Computed values

Within r²SCAN+rVV10, Sr2MgBiP [Cmc21] is found to have an elastic tensor component C$_{11}$ of 88.8 GPa, an elastic tensor component C$_{12}$ of 29.1 GPa, an elastic tensor component C$_{13}$ of 19.7 GPa, an elastic tensor component C$_{22}$ of 70.8 GPa, an elastic tensor component C$_{23}$ of 21.3 GPa and an elastic tensor component C$_{33}$ of 61.3 GPa. Within r2SCAN meta-GGA, monoclinic FeGe is found to have an elastic tensor component C$_{46}$ of 1.7 GPa. CaAg$_2$RhF$_8$ [P2/m] was studied in r2SCAN meta-GGA, where its elastic tensor component C$_{46}$ equals 2.4 GPa. Mn$_{12}$Fe$_{17}$ [I-43m] was studied in r2SCAN meta-GGA, where its elastic tensor component C$_{11}$ equals 238 GPa, its elastic tensor component C$_{12}$ equals 53.3 GPa and its elastic tensor component C$_{44}$ equals 46.9 GPa. WMoSeS$_3$ [P3m1] was studied in r²SCAN+rVV10, where its elastic tensor component C$_{11}$ equals 232 GPa, its elastic tensor component C$_{12}$ equals 55.1 GPa, its elastic tensor component C$_{13}$ equals 10.5 GPa, its elastic tensor component C$_{33}$ equals 49.4 GPa, its elastic tensor component C$_{44}$ equals 15.9 GPa and its elastic tensor component C$_{14}$ equals 0.0 GPa. Ca$_3$Ti$_2$O$_7$ [Imm2] was studied in r2SCAN meta-GGA, where its elastic tensor component C$_{11}$ equals 300 GPa, its elastic tensor component C$_{12}$ equals 103 GPa, its elastic tensor component C$_{13}$ equals 67.3 GPa, its elastic tensor component C$_{22}$ equals 277 GPa, its elastic tensor component C$_{23}$ equals 94.4 GPa and its elastic tensor component C$_{33}$ equals 161 GPa. Within r2SCAN meta-GGA, AgBS$_2$ [P2$_1$] is found to have an elastic tensor component C$_{11}$ of 40.9 GPa, an elastic tensor component C$_{12}$ of 26.9 GPa, an elastic tensor component C$_{13}$ of 29.6 GPa, an elastic tensor component C$_{22}$ of 34.1 GPa, an elastic tensor component C$_{23}$ of 28.5 GPa and an elastic tensor component C$_{33}$ of 111 GPa. Ca2MgRh2In3 [Cm] was studied in r2SCAN meta-GGA, where its elastic tensor component C$_{11}$ equals 84.7 GPa, its elastic tensor component C$_{12}$ equals 40.3 GPa, its elastic tensor component C$_{13}$ equals 42.3 GPa, its elastic tensor component C$_{22}$ equals 95.1 GPa, its elastic tensor component C$_{23}$ equals 70.0 GPa and its elastic tensor component C$_{33}$ equals 98.8 GPa. La$_6$Ru$_2$Ag [C2/m] was studied in r2SCAN meta-GGA, where its elastic tensor component C$_{44}$ equals 20.4 GPa, its elastic tensor component C$_{55}$ equals 19.4 GPa, its elastic tensor component C$_{66}$ equals 21.2 GPa, its elastic tensor component C$_{15}$ equals -1.8 GPa, its elastic tensor component C$_{25}$ equals -2.4 GPa and its elastic tensor component C$_{35}$ equals -3.0 GPa. Hf$_2$TiSe$_4$ [C2/m] was studied in r2SCAN meta-GGA, where its elastic tensor component C$_{44}$ equals 58.7 GPa, its elastic tensor component C$_{55}$ equals 48.4 GPa, its elastic tensor component C$_{66}$ equals 50.5 GPa, its elastic tensor component C$_{15}$ equals -18.4 GPa, its elastic tensor component C$_{25}$ equals 12.0 GPa and its elastic tensor component C$_{35}$ equals 13.6 GPa. Within r²SCAN+U, SrCrP$_2$O$_7$ [P2$_1$/c] is found to have an elastic tensor component C$_{46}$ of -14.8 GPa. Within r2SCAN meta-GGA, monoclinic Ho2CuB4O10 [P21/c] is found to have an elastic tensor component C$_{11}$ of 351 GPa, an elastic tensor component C$_{12}$ of 119 GPa, an elastic tensor component C$_{13}$ of 123 GPa, an elastic tensor component C$_{22}$ of 345 GPa, an elastic tensor component C$_{23}$ of 132 GPa and an elastic tensor component C$_{33}$ of 438 GPa. Within r2SCAN meta-GGA, Ba$_4$AgIn$_3$ [P4/mmm] is found to have an elastic tensor component C$_{11}$ of 37.1 GPa, an elastic tensor component C$_{12}$ of 16.7 GPa, an elastic tensor component C$_{13}$ of 16.8 GPa, an elastic tensor component C$_{33}$ of 33.4 GPa, an elastic tensor component C$_{44}$ of 17.0 GPa and an elastic tensor component C$_{66}$ of 22.0 GPa. LaNi$_4$Au [P-6m2] was studied in r2SCAN meta-GGA, where its elastic tensor component C$_{11}$ equals 193 GPa, its elastic tensor component C$_{12}$ equals 111 GPa, its elastic tensor component C$_{13}$ equals 99.9 GPa, its elastic tensor component C$_{33}$ equals 256 GPa and its elastic tensor component C$_{44}$ equals 56.3 GPa. rhombohedral WS$_2$ was studied in r²SCAN+rVV10, where its elastic tensor component C$_{11}$ equals 257 GPa, its elastic tensor component C$_{12}$ equals 60.2 GPa, its elastic tensor component C$_{13}$ equals 12.7 GPa, its elastic tensor component C$_{33}$ equals 45.1 GPa, its elastic tensor component C$_{44}$ equals 15.4 GPa and its elastic tensor component C$_{14}$ equals 3.7 GPa. La$_2$Zn$_5$Al$_3$ [P-4m2] was studied in r2SCAN meta-GGA, where its elastic tensor component C$_{11}$ equals 136 GPa, its elastic tensor component C$_{12}$ equals 34.0 GPa, its elastic tensor component C$_{13}$ equals 58.2 GPa, its elastic tensor component C$_{33}$ equals 111 GPa, its elastic tensor component C$_{44}$ equals 55.2 GPa and its elastic tensor component C$_{66}$ equals 40.2 GPa. Within r2SCAN meta-GGA, Sc$_3$Al [P6$_3$/mmc] is found to have an elastic tensor component C$_{11}$ of 127 GPa, an elastic tensor component C$_{12}$ of 41.4 GPa, an elastic tensor component C$_{13}$ of 32.9 GPa, an elastic tensor component C$_{33}$ of 139 GPa and an elastic tensor component C$_{44}$ of 47.0 GPa. La$_2$Ti$_4$O$_{11}$ [C2/c] was studied in r2SCAN meta-GGA, where its elastic tensor component C$_{44}$ equals 67.6 GPa, its elastic tensor component C$_{55}$ equals 70.7 GPa, its elastic tensor component C$_{66}$ equals 64.0 GPa, its elastic tensor component C$_{15}$ equals 11.7 GPa, its elastic tensor component C$_{25}$ equals -10.5 GPa and its elastic tensor component C$_{35}$ equals -13.3 GPa. BaSr$_3$ [R-3m] was studied in r2SCAN meta-GGA, where its elastic tensor component C$_{11}$ equals 23.4 GPa, its elastic tensor component C$_{12}$ equals 5.9 GPa, its elastic tensor component C$_{13}$ equals 2.5 GPa, its elastic tensor component C$_{33}$ equals 27.1 GPa, its elastic tensor component C$_{44}$ equals 6.2 GPa and its elastic tensor component C$_{14}$ equals -4.5 GPa. Within r2SCAN meta-GGA, ZnInF$_4$ [P1] is found to have an elastic tensor component C$_{44}$ of 23.5 GPa, an elastic tensor component C$_{55}$ of 35.2 GPa, an elastic tensor component C$_{66}$ of 45.0 GPa, an elastic tensor component C$_{14}$ of -0.3 GPa, an elastic tensor component C$_{15}$ of -10.1 GPa and an elastic tensor component C$_{16}$ of -5.4 GPa. Zr$_3$PdPt$_2$ZnAl$_2$ [Amm2] was studied in r2SCAN meta-GGA, where its elastic tensor component C$_{11}$ equals 161 GPa, its elastic tensor component C$_{12}$ equals 152 GPa, its elastic tensor component C$_{13}$ equals 146 GPa, its elastic tensor component C$_{22}$ equals 226 GPa, its elastic tensor component C$_{23}$ equals 104 GPa and its elastic tensor component C$_{33}$ equals 235 GPa. Within r2SCAN meta-GGA, Ba$_2$Pd$_2$In [Cmmm] is found to have an elastic tensor component C$_{44}$ of 18.1 GPa, an elastic tensor component C$_{55}$ of 27.3 GPa and an elastic tensor component C$_{66}$ of 20.1 GPa. Within r2SCAN meta-GGA, apatite-type Pb$_5$V$_3$O$_{12}$Cl is found to have an elastic tensor component C$_{11}$ of 71.0 GPa, an elastic tensor component C$_{12}$ of 22.9 GPa, an elastic tensor component C$_{13}$ of 42.9 GPa, an elastic tensor component C$_{33}$ of 103 GPa and an elastic tensor component C$_{44}$ of 25.0 GPa. Within r2SCAN meta-GGA, Hf$_2$Ru$_3$In [P4/mmm] is found to have an elastic tensor component C$_{11}$ of 362 GPa, an elastic tensor component C$_{12}$ of 124 GPa, an elastic tensor component C$_{13}$ of 122 GPa, an elastic tensor component C$_{33}$ of 336 GPa, an elastic tensor component C$_{44}$ of 83.8 GPa and an elastic tensor component C$_{66}$ of 101 GPa. CuTa$_2$F$_{12}$ [P-1] was studied in r²SCAN+rVV10, where its elastic tensor component C$_{24}$ equals 4.5 GPa, its elastic tensor component C$_{25}$ equals 1.0 GPa, its elastic tensor component C$_{26}$ equals 7.2 GPa, its elastic tensor component C$_{34}$ equals 0.3 GPa, its elastic tensor component C$_{35}$ equals 1.0 GPa and its elastic tensor component C$_{36}$ equals -1.6 GPa. Within r2SCAN meta-GGA, La$_5$Ir$_2$Zn$_5$ [C2/m] is found to have an elastic tensor component C$_{46}$ of 6.1 GPa. Within r2SCAN meta-GGA, LaRh$_2$P$_2$ [P4/nmm] is found to have an elastic tensor component C$_{11}$ of 251 GPa, an elastic tensor component C$_{12}$ of 108 GPa, an elastic tensor component C$_{13}$ of 122 GPa, an elastic tensor component C$_{33}$ of 249 GPa, an elastic tensor component C$_{44}$ of 87.2 GPa and an elastic tensor component C$_{66}$ of 60.5 GPa. Within r2SCAN meta-GGA, Ba$_2$AgO$_3$ [Immm] is found to have an elastic tensor component C$_{44}$ of 49.4 GPa, an elastic tensor component C$_{55}$ of 26.6 GPa and an elastic tensor component C$_{66}$ of 31.0 GPa. Within r2SCAN meta-GGA, Lu [R-3m] is found to have an elastic tensor component C$_{11}$ of 100 GPa, an elastic tensor component C$_{12}$ of 29.4 GPa, an elastic tensor component C$_{13}$ of 18.8 GPa, an elastic tensor component C$_{33}$ of 87.6 GPa, an elastic tensor component C$_{44}$ of 31.6 GPa and an elastic tensor component C$_{14}$ of 5.6 GPa. Within r2SCAN meta-GGA, PdBiAs2 [C2/m] is found to have an elastic tensor component C$_{44}$ of 43.0 GPa, an elastic tensor component C$_{55}$ of 39.0 GPa, an elastic tensor component C$_{66}$ of 32.1 GPa, an elastic tensor component C$_{15}$ of 40.7 GPa, an elastic tensor component C$_{25}$ of -15.5 GPa and an elastic tensor component C$_{35}$ of 6.8 GPa. Within r2SCAN meta-GGA, BaSr$_2$Ge$_4$ [Immm] is found to have an elastic tensor component C$_{11}$ of 85.1 GPa, an elastic tensor component C$_{12}$ of 27.5 GPa, an elastic tensor component C$_{13}$ of 17.4 GPa, an elastic tensor component C$_{22}$ of 89.3 GPa, an elastic tensor component C$_{23}$ of 23.5 GPa and an elastic tensor component C$_{33}$ of 76.7 GPa. double perovskite Bi$_2$FeCrO$_6$ was studied in r²SCAN+U, where its elastic tensor component C$_{11}$ equals 248 GPa, its elastic tensor component C$_{12}$ equals 130 GPa, its elastic tensor component C$_{13}$ equals 63.0 GPa, its elastic tensor component C$_{33}$ equals 167 GPa, its elastic tensor component C$_{44}$ equals 55.5 GPa and its elastic tensor component C$_{14}$ equals 16.2 GPa.